DFT results

[PET-OMat-S (machine-learned potential)] GaAlAsSb (P3m1): formation energy from the elements = -0.26 eV/atom
[optB88-vdW] Cu2SiSe3 (Imm2): formation energy from the elements = -0.21 eV/atom
[HSE06] ZrMo2O8 (C2/c): computed band gap = 4.36 eV
[PBEsol] TiWRu2 (Cmcm): bulk modulus B = 274 GPa
[MACE-MPA-0 (machine-learned potential)] dimolybdenum nitride (Mo2N) (R-3m), at 4 GPa (remark: without LO-TO splitting): highest phonon wavenumber at q = 0 (without LO–TO splitting) = 511 cm⁻¹
[PBEsol] Ca2SiGeO6 (Fm-3m): me* = 0.30 m₀
[PET-OMAD-S (machine-learned potential)] Ba3In2Zn (P4/mmm): formation energy from the elements = -0.31 eV/atom
[GW (G0W0@HSE06)] HgSc2Se2Te2 (C2): computed band gap = 2.30 eV
[SCAN] LaIrP (P63/mmc): formation energy from the elements = -1.30 eV/atom
[r2SCAN] La2AgCu (Amm2): mass density = 6.918 g cm⁻³, mean nearest-neighbour distance = 2.960 angstrom, lattice parameter a = 4.779 angstrom, lattice parameter b = 4.088 angstrom, c = 11.04 angstrom, avg. NN distance at the Ag site (9 neighbors) = 3.114 angstrom
[HSE06] MoW2Ru9 (P-3m1): volume per atom = 13.8 Å³/atom
[PBEsol] ZnGa2SnN4 (I-4): elastic stiffness constant C13 = 136.0 GPa, elastic stiffness constant C33 = 228.3 GPa, elastic stiffness constant C44 = 123.0 GPa, Hill-averaged Poisson ratio = 0.285, polycrystalline longitudinal elastic wave velocity vl = 6.642 km s⁻¹, S-wave velocity of the polycrystalline material = 3.640 km s⁻¹
[r2SCAN+SOC] IrRuCu2Al4 (Cmm2): electronic DOS in a window of about ±0.2 eV centered on the Fermi energy = 0.331 states/eV per atom
[r2SCAN+D3(BJ)] AsPO2F6 (P-1): mass density = 3.258 g cm⁻³, mean nearest-neighbour distance = 1.609 angstrom, lattice parameter a = 5.418 angstrom, lattice parameter b = 6.953 angstrom, c = 7.085 angstrom, avg. NN distance at the As site (6 neighbors) = 1.769 angstrom
[r2SCAN] Ba3CaAg4Sn4 (C2): volume per atom = 28.8 Å³/atom
[PBEsol] YPt2Zn3 (Imm2): lowest ω_opt(Γ) (< 0 if imaginary) = 52.79 cm⁻¹, total EPC strength λ = 0.435, conduction-electron mean free path at 300 K = 6.188 nm